{"formula": "FeIr", "sg": "I4_1/amd, #141", "xc": "r2SCAN meta-GGA", "net spin moment [μ_B/atom]": 0.00}
{"formula": "Ag10O14W3", "sg": "P2, #3", "xc": "r2SCAN meta-GGA", "net spin moment [μ_B/atom]": 0.00}
{"formula": "HfNb2O7", "sg": "Pnna, #52", "xc": "r2SCAN+rVV10", "net spin moment [μ_B/atom]": 0.00}
{"formula": "OP", "sg": "Cmce, #64", "xc": "r2SCAN+rVV10", "net spin moment [μ_B/atom]": 0.00}
{"formula": "Al2N4NiZr", "sg": "Pmm2, #25", "xc": "r2SCAN meta-GGA", "remark": "the magnetic order is undecided", "net spin moment [μ_B/atom]": 0.00}
{"formula": "HgS3Te", "sg": "P-1, #2", "xc": "r2SCAN meta-GGA", "net spin moment [μ_B/atom]": 0.00}
{"formula": "GeMg3O5", "sg": "Cmcm, #63", "xc": "r2SCAN meta-GGA", "net spin moment [μ_B/atom]": 0.00}
{"formula": "AsPd8", "sg": "Cmmm, #65", "xc": "r2SCAN meta-GGA", "net spin moment [μ_B/atom]": 0.00}